| formula | symmetry | system | lab value | theory | remark | result |
|---|---|---|---|---|---|---|
| VMoSe3S | P3m1, #156 | at 3 GPa | - | LDA | - | density of states at the Fermi level 0.615 states/eV per atom; largest spin moment on one atom 0.005 μB; spin polarisation near the Fermi level -17.32 % |
| Hf3Ti3NiAl2 | Amm2 | - | - | PBE | - | density of states at the Fermi level 1.122 states/eV per atom |
| Ag2Cl | P-3m1, #164 | - | - | LDA | - | density of states at the Fermi level 0.182 states/eV per atom; mean Fermi velocity 8.375 10⁵ m/s |
| manganese sulfide | P6_3/mmc, #194 | - | MnS (α, Fm-3m): ordered moment = 5 μB (for Mn, low temperature, neutron diffraction) | LDA | - | density of states at the Fermi level 0.145 states/eV per atom; largest spin moment on one atom 3.640 μB |
| ScNbC2 | R-3m, #166 | +1% biaxial strain in the (0001) plane | - | PBE | - | density of states at the Fermi level 0.157 states/eV per atom; mean Fermi velocity 5.397 10⁵ m/s; energy relative to the unstrained cell 3.556 meV/atom; mean in-plane stress, positive in tension 4.735 GPa |
| molybdenum mononitride | P6_3/mmc, #194 | - | - | optB88-vdW | - | density of states at the Fermi level 0.367 states/eV per atom |
| TaMoGe2Si2 | Cm | - | - | PBEsol | - | density of states at the Fermi level 0.272 states/eV per atom |
| 3R-TaS2 | R3m | - | - | rev-vdW-DF2 | - | density of states at the Fermi level 0.781 states/eV per atom; mean Fermi velocity 2.762 10⁵ m/s |
| PtNiGe2 | Pmn2_1, #31 | - | - | PBEsol | - | density of states at the Fermi level 0.324 states/eV per atom |
| PbVCO | P3m1, #156 | on the lattice of PbSnCO | - | LDA | - | density of states at the Fermi level 0.620 states/eV per atom; mean Fermi velocity 2.435 10⁵ m/s |
| PdCu3 | Pm-3m | on the lattice of AuCu3 | - | LDA+SOC | doubtful | density of states at the Fermi level 0.433 states/eV per atom; mean Fermi velocity 6.322 10⁵ m/s |
| SnGe | I-4m2, #119 | - | - | PBEsol | - | density of states at the Fermi level 0.438 states/eV per atom; mean Fermi velocity 12.69 10⁵ m/s |
| Fe2Co2PdPtMnNi | R3m, #160 | - | - | WC | - | density of states at the Fermi level 1.225 states/eV per atom; spin polarisation near the Fermi level -65.81 %; largest spin moment on one atom 3.270 μB |
| Pt | Fm-3m | - | - | WC | - | density of states at the Fermi level 2.078 states/eV per atom; mean Fermi velocity 3.909 10⁵ m/s |
| TiTaGe2 | Amm2, #38 | - | - | PBE | - | density of states at the Fermi level 0.470 states/eV per atom; mean Fermi velocity 5.861 10⁵ m/s |
| WTiCN | P-3m1 | -1.5% biaxial strain in the (0001) plane | - | WC | - | density of states at the Fermi level 0.675 states/eV per atom |